Simulation summary

formula  space group  case  theory  remark  result  measured
NbV2Ga3  C2/m  -  DFT-HSE06  -  density of states within about 0.2 eV of the Fermi level 0.463 states/eV per atom  -
monoclinic ordered Ga₀.₄Sc₀.₆N  C2/m  -  PET-MAD-S 1.6 (machine-learned potential)  -  shear modulus (Hill average) 134.1 GPa; Young's modulus (Hill average) 332.1 GPa; Poisson's ratio (Hill average) 0.239; longitudinal speed of sound in a polycrystal 8.505 km/s; transverse speed of sound in a polycrystal 4.983 km/s; elastic Debye temperature 749.0 K  -
cubic Li₂RhSb  F-43m  -  WC  -  density of states within about 0.2 eV of the Fermi level 0.471 states/eV per atom; mean Fermi velocity 6.700 10⁵ m/s; shear modulus (Hill average) 35.75 GPa; Young's modulus (Hill average) 94.58 GPa; elastic constant C11 108.6 GPa; elastic constant C12 78.99 GPa  -
monoclinic Ba₂CuNiO₄  C2/m  -  r2SCAN+rVV10  -  largest spin moment on one atom 0.564 μB  -
trigonal NaInSnF₆  P312  -  HISS  -  elastic constant C13 14.28 GPa; elastic constant C33 22.77 GPa; elastic constant C44 7.22 GPa; Poisson's ratio (Hill average) 0.345; longitudinal speed of sound in a polycrystal 2.933 km/s; transverse speed of sound in a polycrystal 1.425 km/s  -
tetragonal Na₂MoF₅  P4/mmm  -  r2SCAN+SOC  not the ground state  mean electron mass 0.63 m_e  -
rhombohedral AuAg₂Sn₂Sb  R-3m  -  DFT-r2SCAN  -  energy of formation 0.23 eV/atom  -
tetragonal Au₃PSe₄  I-42m  -  DFT-PBEsol  -  energy of formation 0.09 eV/atom  -
rhombohedral Pb₃GeSi₆  R3m  -  DFT-PBEsol  without LO-TO splitting  top optical phonon 444 cm-1  -
NaAlAsH  P63mc  -  PBEsol+D3(BJ)-ATM  -  energy of formation -0.40 eV/atom  -
tetragonal AuInSn₂  P4mm  -  MACE-MPA-0 (machine-learned potential)  -  volume 24.7 Å³/atom  -
PS2  C2  -  DSH  -  calculated band gap 3.03 eV  -
cubic ZnTe  -  -  DFT-HSE06  -  calculated band gap 2.15 eV  band gap = 2.26 eV (bulk)
AuPt2Sn  P4/mmm  -  DFT-r2SCAN  -  energy of formation -0.20 eV/atom  -
triclinic Cu₂HgBrCl₂I  P1  +1.6% equibiaxial strain in (001)  DFT-HSE06  -  lattice constant a 5.989 Å; lattice constant b 6.042 Å; lattice constant c 6.806 Å; density 4.974 g/cm³; mean distance to the nearest neighbour 2.442 Å; shortest distance from Cl to its first shell of neighbours 2.326 Å  -
cubic RhCu₂Al  F-43m  -  MS-PBEl  -  density of states within about 0.2 eV of the Fermi level 0.425 states/eV per atom; mean Fermi velocity 6.485 10⁵ m/s  -